Compound & System & Method & Remark & Result \\
\hline
GaSb (F-43m) with 6.25% of the Ga atoms replaced by Be (1.1×10²¹ cm⁻³) & periodic array of neutral dopants, at the undoped r2SCAN+rVV10 lattice, no spin-orbit coupling & r²SCAN & not checked against measurements & impurity scattering potential for holes (rms matrix element times cell volume) at q = 0.73 Å⁻¹ and 0.32 eV from the valence band edge 16 eV Å³ \\
carbon-doped AlSb (F-43m) with a dopant concentration of 5.4×10²⁰ atoms/cm³ (3.12% of the antimony replaced) & periodic array of neutral dopants, at the undoped r2SCAN+rVV10 lattice, no spin-orbit coupling & r²SCAN & not checked against measurements & impurity scattering potential for holes (rms matrix element times cell volume) at q = 0.51 Å⁻¹ and 0.21 eV from the valence band edge 100 eV Å³ \\